Calculated properties

When the C interstitial near the Al2O3/4H-SiC(0001) interface (0.5 Å into a-Al2O3 from interface 2 (C-face 4H-SiC(000-1)/Al2O3), coordinated by 1 C and 3 Si in charge state +2, by 2 Al, 1 C and 1 Si in charge state -4) is calculated with HSE06 (remark: one site in one model; its depth differs with its charge; this method missed its lab check), the isotropic C-13 hyperfine coupling of the atom with the most spin at charge state +1 is 272.3 MHz. We ran ωB97M-V on a saddle from the learned potential OrbMol-v2 on the oxidative addition MoBr4(g) + CH3OH(g) → MoH(CH3O)Br4(g) (remark: not checked against measurements; DFT didn't confirm this saddle) and found that its triplet-path TS energy relative to the isolated reactants (electronic, no ZPE) is 238.1 kJ mol⁻¹. We ran CCSD(T)//ωB97X-D3(BJ) on In(CH3O)Cl2 + CH3OH → In(CH3O)2Cl + HCl (gas-phase protonolysis) and found that its enthalpy of reaction at 298 K is 79.3 kJ mol⁻¹. We ran transition-state theory on r²SCAN+rVV10 on the ligand transfer F* + Sn(CH3)4 → CH3* + SnF(CH3)3, which hands CH3 to a top Li atom (originally bonded to 5 F) on (100) surface of LiF (1.18 nm^2 surface supercell) (remark: this method missed its lab check on barriers; a lower path may exist; the products lie above the transition state) and found that its log10 of the surface reaction rate constant in s⁻¹ at 150 °C, from the adsorbed state is -19.7, its log10 of the surface reaction rate constant in s⁻¹ at 250 °C, from the adsorbed state is -13.6 and its log10 of the surface reaction rate constant in s⁻¹ at 350 °C, from the adsorbed state is -9.4. We ran HSE06 on a nearest-neighbor In_Ge–S_Ge pair in Ge (at the measured lattice, charge 0, spin 1/2, about C3v symmetry, nucleus: Ge with 4 Ge at 2.45 Å, 6.1 Å from the atom with the most spin, mean of 6 alike) (remark: the cell is far too small for this state; sensitive to the k-mesh) and found that its net spin within the atom's Voronoi cell is 0.013 electrons, its s-orbital spin population in the atom's PAW sphere is 0.005 electrons and its net p-electron spin within the atom's projector augmented-wave sphere is 0.003 electrons. We ran HSE06 on a normal near-interface C-C bond in model 4 of the polar-face SiO2/4H-SiC stack (1.1 Å into the 4H-SiC from interface 1, the Si face, (0001), of 4H-SiC against SiO2, total charge 0, reaction: C-C + H2O → C-OH + H-C) (remark: one path at one site in one model; not checked against measurements) and found that its forward energy barrier is 3.34 eV, its reverse barrier is 2.19 eV and its reaction energy ΔE_r (E_FS − E_IS) is 1.15 eV. We ran r²SCAN ΔSCF on r²SCAN+rVV10 geometries on a C atom (in C6H16HfN2O; bonded to 3 H and N; one of 2 alike) of the adsorbed product of the step O-Hf(NEtMe)3* + O → O-HfO(NEtMe)2* + NEtMe (earlier: Hf(NEtMe)4 binds at O-H and loses NEtMe as HNEtMe) on α-cristobalite SiO2(101) with 4.9 single silanols per nm² (coverage 0.61 per nm²) (remark: its lab check passed, but had no case like this; the product may have lower forms) and found that its C 1s binding energy (referenced to the vacuum level of the adsorbate-free surface, calibrated to one measured line) is 291.29 eV. We ran ωB97M-V//ωB97X-D3(BJ) on the pre-reaction complex of the gas-phase protolysis MoO2(CH3O)Br + CH3OH → MoO2(CH3O)2 + HBr (spin singlet) (remark: not checked against measurements) and found that its ΔH_298 with respect to the isolated reactants is -46.0 kJ mol⁻¹. We ran HSE06 (partly with r²SCAN force constants) + T-matrix and Boltzmann transport on the Co_i defect in 4H-SiC (P6_3mc) (4H stacking, charge +1, 2 unpaired electrons, free carriers not scattering phonons, defect concentration 1×10²⁰ /cm³, mean over directions) (remark: the same calculation in r2SCAN missed its lab check on dopants that give free carriers; the defect's scattering is probably a little low; leaves out scattering by the defect's spin or reorientation) and found that its κ_L (300 K, massless defect, IFC perturbation only) is 375 W/m·K. When a nearest-neighbor Ca_Hf–S_O pair in monoclinic HfO2 (P2_1/c) (charge -2, on the O site with 3 Hf at 2.04 to 2.14 Å, atom: Ca with 6 O at 2.20 to 2.43 Å and 1 S at 2.70 Å, part of the defect) is calculated with r2SCAN, the ground-state q_Bader(Ca) is 1.55 e. When an O atom (bonded to 3 In; to 4 In without the defect; 2.99 Å from the defect) at interstitial H (charge -1; as a hydroxyl; nearest metals In at 2.6 Å, In at 2.6 Å, In at 2.8 Å, In at 2.9 Å and In at 3.3 Å) in a-In-Ga-O (cation ratio In:Ga = 2:1) is calculated with HSE06 on r²SCAN geometries (remark: such values missed their lab check; a learned potential made the glass; metals trap two of the electrons, and in HSE06 such forms are almost never as stable as charge +1), the electric quadrupole coupling constant C_Q of the O-17 nucleus is 2.59 MHz. We ran rev-vdW-DF2 on the reaction Rh(C2H4)2(acac)* → Rh(C2H4)2* + acac* on Rh(211) precovered with 7.9 NH per nm² (1.78 nm² cell, acac: acetylacetonate) and found that its transition-state Rh–O bond length for the bond being broken is 2.24 Å, its ν_imag of the transition state (magnitude, slab frozen) is 64 cm-1, its Bader charge on the adsorbate in the transition state (net) is -0.23 e and its zero-point energy contribution to the forward activation barrier is -0.06 eV. We ran r²SCAN molecular dynamics on the recoil ejection of SiCl(NH2) from the surface of amorphous Si3N4 bearing NH2 and NH, reconstructed and then loaded with 3.4 HCl per square nanometre (T = 0 K, supercell area 1.16 nm², one trajectory following a 17.62 eV outward normal recoil of the whole SiCl(NH2) species, with its Si atom 1.89 Å deeper than the topmost atom and 2 Si–N bonds to the surface) (remark: a learned potential made the glass) and found that its PE gain (t = 8.23 fs) is 2.22 eV, its PE gain (t = 16.82 fs) is 5.15 eV, its PE gain (t = 27.31 fs) is 8.08 eV, its PE gain (t = 40.81 fs) is 10.44 eV, its PE gain (t = 56.99 fs) is 11.60 eV and its PE gain (t = 74.47 fs) is 11.09 eV. We ran HSE06 on Sc on Cd's site in zinc-blende CdTe (F-43m) (with the pure elements as reservoirs) (remark: a hybrid suits this metal reservoir poorly; not checked against measurements) and found that its ΔH_f (E_F = E_VBM + E_g/2) is -1.47 eV, its equilibrium charge state for a mid-gap Fermi level is 1 e and its defect formation energy of the +1 charge state for E_F at the valence band edge is -2.26 eV. When interstitial hydrogen close to the interface of o-HfO2(100) with amorphous SiO2 (on the a-SiO2 side, 1.5 Å from interface 2, bonds: 1 O at charge +1, 1 Hf and 1 Si at charge -1) is calculated with TASK (remark: one site in one model; a metastable level in HSE06; the H stays a proton, with its electrons on the stack's own atoms; its depth differs with its charge; the same calculation in HSE06 missed its lab check), the Fermi energy, from the orthorhombic HfO2 VBM, at which charge states 0 and -1 are equally stable is 1.86 eV. We ran ωB97X-D3(BJ) on the gas-phase reaction of (η5-C5H5)Rh(η2-C2H4)2 with CH3SH to form Rh(C2H4)2(CH3S) and C5H6 and found that its distance between the newly bonded Rh and S atoms in the first product is 2.24 Å, its Mayer's bond order for the new rhodium-sulfur bond in the first-listed product is 0.86, its Hirshfeld partial charge on the Rh atom of the first product is 0.28 e, its length of the new hydrogen–carbon bond in the second reaction product is 1.11 Å and its H-C Mayer BO (bond formed, product 2) is 0.92. When the conversion of aqueous [Sc(C5H7O2)(H2O)5]²⁺ to [Sc(C5H7O2)(OH)(H2O)3]⁺ and H⁺ accompanied by loss of one H2O (ligand, in any protonation state: acetylacetonate) is calculated with ωB97M-V/SMD//B3LYP-D4 with no outer waters and a literature proton hydration energy (remark: this method missed its lab check; the method's mean absolute error on like measurements is 4.1 log units), the acidity constant pK_a at 25 °C is 0.3 and the Δ_rG° at 25 °C is 1.9 kJ mol⁻¹. We ran RPBE//rev-vdW-DF2 on Al(CH3)3Cl(ads) → Al(CH3)3(ads) + Cl(ads) on Al/Cu-terminated η2-CuAl(001) in the b < c < a axis setting (remark: the saddle has no imaginary mode on a rigid slab; an earlier saddle may be higher) and found that its forward activation barrier from the adsorbed reactant is 0.50 eV. We ran r²SCAN+rVV10//rev-vdW-DF2 on Rh(CH2CHCH2)(CO)2(ads) → Rh(CH2CCH2)(CO)2(ads) + H(ads) on RhSi(011) (MnP structure, b < a < c), Si termination, Si precoverage 12.6 nm⁻² (cell cross-section 1.58 nm^2) (remark: the same calculation in rev-vdW-DF2 missed its lab check on clean surfaces' barriers; the barrier may be too high, as the path starts above the reactants' lowest state; the search may have missed a lower arrangement of the layer) and found that its transition-state energy relative to the gas-phase reactant is -0.13 eV and its transition-state energy relative to that on the clean surface, both referenced to the gas phase is 1.06 eV. When Co(CH2CHCH2)(CO)3 + H2O2 → Co(OOH)(CO)3 + CH3CHCH2 (gas-phase protonolysis) is calculated with transition-state theory with Eckart tunneling on ωB97M-V//ωB97X-D3(BJ) (remark: this method missed its lab check on rates; needs a change of spin, so may be far slower; another path, which needs no crossing of spins, may set the rate), the base-10 logarithm of the probability of reaction per collision on the triplet surface at 100 °C in the high-pressure limit is -14.9, the base-10 logarithm of the probability of reaction per collision on the triplet surface at 200 °C in the high-pressure limit is -12.5, the base-10 logarithm of the probability of reaction per collision on the triplet surface at 300 °C in the high-pressure limit is -10.9 and the base-10 logarithm of the probability of reaction per collision on the triplet surface at 400 °C in the high-pressure limit is -9.7. When the surface reaction BH3_ads → BH2_ads + H_ads on Mo(321) with 10.8 × 10¹⁴ cm⁻² of preadsorbed F (cell cross-section 1.11 nm^2) is calculated with harmonic transition-state theory on optB88-vdW//rev-vdW-DF2 (remark: the same calculation in rev-vdW-DF2 missed its lab check on clean surfaces' barriers; the layer rearranges into a higher form than its reference, and a lower one may exist), the log10(k_f/s⁻¹) at 200 °C is 10.2, the log10(k_f/s⁻¹) at 300 °C is 10.7 and the log10(k_f/s⁻¹) at 400 °C is 11.1. We ran HISS on a nearest-neighbor Al_Ga–V_O pair in monoclinic Ga2O3 (O site with 3 Ga neighbours at a mean 1.91 Å and Ga site with 6 O neighbours at a mean 2.00 Å, magnetic moment 1 μ_B at q = +1 and 0 μ_B at q = 0, metastable configuration at q = 0) (remark: one charge is never the lowest (negative U); the pair isn't bound at some charges; one vibration describes it poorly; the host also self-traps holes; such values missed their lab check) and found that its emission linewidth at 0 K for hole capture by the 0 charge state is 0.53 eV. When Ge-doped cubic BN (F-43m) with 1.56% of the B sites substituted (1.3×10²¹ cm⁻³) (regularly spaced neutral dopants, constrained to the pristine r2SCAN cell, no SO coupling) is calculated with HSE06 on r²SCAN geometries (remark: this method missed its lab check), the E_F − E_V is 6.136 eV, the optical (conductivity) effective mass of electrons is 0.405 m₀ and the bare plasma frequency ω_p is 2.13 eV. We ran r2SCAN on a nearest-neighbor Sc_Zr–Ti_Zr pair in baddeleyite (ZrO2) (in the q = -1 charge state) (remark: such values missed their lab check) and found that its initial-state O 1s core-level binding energy shift relative to the pristine crystal for an atom 3.1 Å from the defect center is -0.34 eV, its initial-state O 1s core-level binding energy shift relative to the pristine crystal for an atom 3.2 Å from the defect center is -0.18 eV, its initial-state O 1s core-level binding energy shift relative to the pristine crystal for an atom 3.6 Å from the defect center is -0.20 eV, its initial-state O 1s core-level binding energy shift relative to the pristine crystal for an atom 3.8 Å from the defect center is -0.35 eV, its initial-state O 1s core-level binding energy shift relative to the pristine crystal for an atom 4.0 Å from the defect center is -0.37 eV and its initial-state O 1s core-level binding energy shift relative to the pristine crystal for an atom 4.2 Å from the defect center is -0.30 eV. When an O atom (bonded to 4 Zn; 3.17 Å from the defect) at interstitial H (charge -1; as H on metal; nearest metals Zn at 1.7 Å, Zn at 1.8 Å, Zn at 2.9 Å, Zn at 3.0 Å and Ga at 3.1 Å) in a-Ga-Zn-O (cation ratio Ga:Zn = 1:5) is calculated with HSE06 on r²SCAN geometries (remark: such values missed their lab check; a learned potential made the glass; usually not the lowest form at this charge), the electric quadrupole coupling constant C_Q of the O-17 nucleus is 2.62 MHz. When the Fe_i defect in cubic ZnS (under the most favourable growth conditions for the dopant, Δμ_Fe = 0 eV relative to the elemental phase) is calculated with r²SCAN with HSE06 band edges (remark: a lower state may be missing; an unsure finite-size correction; not checked against measurements), the defect formation energy of the +3 charge state for E_F at the valence band edge is -0.64 eV. We ran r²SCAN+rVV10 on Hf0.5Zr0.5O2, tetragonal, S.G. P42/nmc, cation sites 9.38% Sc and 9.38% P (zero stress, one Hf13Zr13Sc3P3O64 special quasirandom structure (SQS)) (remark: the tetragonal cell is distorted, and is tetragonal only on average) and found that its V/N_cation is 33.19 Å3. We ran PBEsol on r²SCAN+rVV10 geometries on anatase TiO2 co-doped with 1 B and 1 Ta on Ti sites per 16 formula units (most stable arrangement identified, P1 cell fully relaxed at 0 GPa, ideal anatase axis convention with a ≤ b) (remark: this method missed its lab check) and found that its optical relative permittivity parallel to a is 6.34, its high-frequency dielectric constant along b is 6.50 and its high-frequency dielectric constant along c is 5.94. We ran r2SCAN on InAs (F-43m) ((111)[11-2] shear superimposed on a constant hydrostatic tensile stress of 2 GPa, other stress components relaxed, stress and strain relative to the hydrostatic state) and found that its Cauchy shear stress at 1.4% shear strain is 0.31 GPa, its Cauchy shear stress at 3.5% shear strain is 0.75 GPa, its Cauchy shear stress at 7% shear strain is 1.41 GPa, its Cauchy shear stress at 10.5% shear strain is 1.99 GPa, its Cauchy shear stress at 14% shear strain is 2.48 GPa and its Cauchy shear stress at 17.5% shear strain is 2.90 GPa. When a surface Ti atom (bonded to 8 Si, and to Cl of the adsorbate; 0.1 Å above the adsorbate-free surface's top heavy atom; one of 2 alike) beside intact adsorbed MoCl5 on clean (001) face of TiSi2 in the C54 structure (adsorbed at a surface density of 0.64 × 10¹⁴ per cm²) is calculated with PBEsol ΔSCF on r²SCAN+rVV10 geometries (remark: its lab check passed, but had no case like this; the thin slab distorts; the surface is metastable, as it has a lower form; at best metastable, as a reacted form is lower), the XPS chemical shift of Ti 2p3/2 from the substrate component is 0.61 eV. When K on Al's site in wurtzite AlN (P63mc) (charge -1, spin 1/2, about Cs symmetry, nucleus: Al with 4 N at 1.87 to 1.90 Å, 4.48 Å from the atom with the most spin, mean of 2 alike) is calculated with HSE06 (remark: the isotropic part lacks core polarization), the smallest-magnitude principal component of A(²⁷Al) is 3.26 MHz, the intermediate-magnitude principal component of A(²⁷Al) is 3.27 MHz and the largest-magnitude principal value of the ²⁷Al hyperfine tensor is 7.79 MHz. When the reaction Mo((CH3)3CN)2(N(CH3)2)2* → Mo((CH3)3CN)2(CH3NCH2)(N(CH3)2)* + H* on Mo/Si-terminated tetragonal MoSi2(110) is calculated with optB88-vdW//rev-vdW-DF2 (remark: this method puts whole depositions too far uphill), the energy change of the surface reaction, each species adsorbed on its own is 0.15 eV.